[r2SCAN on HSE06 geometries] zinc-blende SiGe [F-43m], P on Ge's site next to a vacancy of Si, an ordered alloy, charge -1, spin 1, about C3v symmetry, nucleus: Ge with 3 Si at 2.41 to 2.43 Å, with the most spin, mean of 3 alike (remark: the ground state is unsure; the isotropic part lacks core polarization): ⁷³Ge Fermi contact hyperfine interaction = -108 MHz, uniaxial part (A∥ − A_iso)/2 of the Ge-73 hyperfine tensor = -6.31 MHz
[hybrid DFT (HSE06)] α-quartz SiO2 [P3221], B on Si's site next to Ge on Si's site, charge 0, spin 1/2, about C1 symmetry, nucleus: Ge with 4 O at 1.72 to 1.77 Å, part of the defect, 1.77 Å from the atom with the most spin (remark: the isotropic part lacks core polarization): ⁷³Ge Fermi contact hyperfine interaction = 24.1 MHz, uniaxial part (A∥ − A_iso)/2 of the Ge-73 hyperfine tensor = 0.46 MHz
[PBEsol on HSE06 geometries] Ge, divacancy (V2) (V_{Ge}–V_{Ge}), at the measured lattice, charge -3, spin 1/2, about C1 symmetry, nucleus: Ge with 4 Ge at 2.45 to 2.52 Å, 2.52 Å from the atom with the most spin (remark: probably depends on the cell's size; sensitive to the k-mesh; rough, as it's sensitive to the k-mesh; the isotropic part lacks core polarization): ⁷³Ge Fermi contact hyperfine interaction = -9.45 MHz, uniaxial part (A∥ − A_iso)/2 of the Ge-73 hyperfine tensor = -1.14 MHz
[DD-PBE0 on HSE06 geometries] GaN, substitutional germanium impurity at the nitrogen site (Ge_{N}), charge 0, spin 1/2, about C1 symmetry, nucleus: Ge with 4 Ga at 2.24 to 2.33 Å, part of the defect and with the most spin (remark: the isotropic part lacks core polarization): ⁷³Ge Fermi contact hyperfine interaction = 12.9 MHz, uniaxial part (A∥ − A_iso)/2 of the Ge-73 hyperfine tensor = -26.9 MHz
[r2SCAN on HSE06 geometries] quartz-type GeO2, substitutional fluorine impurity at the oxygen site (F_{O}), charge 0, spin 1/2, about C1 symmetry, nucleus: Ge with 3 O at 1.77 to 1.78 Å, with the most spin (remark: this charge is never the stable one; the isotropic part lacks core polarization): ⁷³Ge Fermi contact hyperfine interaction = -728 MHz, uniaxial part (A∥ − A_iso)/2 of the Ge-73 hyperfine tensor = -18.3 MHz
[DD-PBE0 on HSE06 geometries] HfSiO4 [I41/amd], Ge on Hf's site, charge -1, spin 1/2, about C2v symmetry, nucleus: Ge with 6 O at 2.07 to 2.20 Å, part of the defect and with the most spin (remark: this charge is never the stable one; the isotropic part lacks core polarization): ⁷³Ge Fermi contact hyperfine interaction = -1650 MHz, uniaxial part (A∥ − A_iso)/2 of the Ge-73 hyperfine tensor = -3.76 MHz
[r2SCAN on HSE06 geometries] beta-Si3N4 [P6_3/m], germanium–vacancy defect pair (Ge_{Si}–V_{N}), charge -2, spin 1/2, on the N site with 3 Si at a mean 1.74 Å, about Cs symmetry, nucleus: Ge with 3 N at 2.01 to 2.15 Å and 2 Si at 2.43 Å, part of the defect and with the most spin (remark: the isotropic part lacks core polarization): ⁷³Ge Fermi contact hyperfine interaction = -503 MHz, uniaxial part (A∥ − A_iso)/2 of the Ge-73 hyperfine tensor = -10.4 MHz
[r2SCAN on HSE06 geometries] Si, germanium–hydrogen defect pair (Ge_{Si}–H_{i}), charge 0, spin 1/2, about C3v symmetry, nucleus: Ge with 1 H at 1.71 Å and 3 Si at 2.36 Å, part of the defect and with the most spin (remark: this charge is never the stable one; probably depends on the cell's size; the isotropic part lacks core polarization): ⁷³Ge Fermi contact hyperfine interaction = -32.0 MHz, uniaxial part (A∥ − A_iso)/2 of the Ge-73 hyperfine tensor = -10.3 MHz
[r2SCAN on HSE06 geometries] α-Al2O3 [R-3c], Ge on Al's site next to a vacancy of O, charge 0, spin 1/2, about C1 symmetry, nucleus: Ge with 3 O at 1.95 to 2.20 Å, part of the defect and with the most spin (remark: the isotropic part lacks core polarization): ⁷³Ge Fermi contact hyperfine interaction = -809 MHz, uniaxial part (A∥ − A_iso)/2 of the Ge-73 hyperfine tensor = -5.35 MHz
[DD-PBE0 on HSE06 geometries] bixbyite In2O3 [Ia-3], germanium–nitrogen defect pair (Ge_{In}–N_{O}), charge +1, spin 1/2, on the In site with 6 O at a mean 2.18 Å, about C1 symmetry, nucleus: Ge with 5 O at 1.93 to 1.99 Å and 1 N at 1.96 Å, part of the defect, 1.96 Å from the atom with the most spin (remark: this charge is never the stable one; the isotropic part lacks core polarization): ⁷³Ge Fermi contact hyperfine interaction = 19.0 MHz, uniaxial part (A∥ − A_iso)/2 of the Ge-73 hyperfine tensor = 0.36 MHz
[DD-PBE0 on HSE06 geometries] HfZrO4 [Pc], Ge on Hf's site, polar orthorhombic phase, Hf and Zr in alternate (001) planes, charge -1, spin 1/2, about C1 symmetry, nucleus: Ge with 3 O at 1.85 to 1.93 Å, part of the defect and with the most spin (remark: this charge is never the stable one; the isotropic part lacks core polarization): ⁷³Ge Fermi contact hyperfine interaction = -1111 MHz, uniaxial part (A∥ − A_iso)/2 of the Ge-73 hyperfine tensor = -13.1 MHz